Compound  Symmetry  Case  Theory  Result
Co2NiPtSi4  Pm  (001)-plane biaxial strain: -3%  PBEsol  mean density of states in a window of roughly ±0.2 eV centred on EF 0.259 states/eV per atom; E_strain 27.19 meV/atom; average in-plane stress (tensile positive) -11.96 GPa
BaLi2  P6/mmm  cell parameters taken from BaAu2  SCAN  mean density of states in a window of roughly ±0.2 eV centred on EF 0.667 states/eV per atom; avg. Fermi velocity vF 4.258 10⁵ m/s
ordered W0.5Mo0.5Se3  Amm2  -  r2SCAN+rVV10  mean density of states in a window of roughly ±0.2 eV centred on EF 0.417 states/eV per atom
CrLiRu2  Fm-3m  (001)-plane biaxial strain: -1%  PBE  mean density of states in a window of roughly ±0.2 eV centred on EF 0.810 states/eV per atom; avg. Fermi velocity vF 3.477 10⁵ m/s; E_strain 2.233 meV/atom; average in-plane stress (tensile positive) -2.905 GPa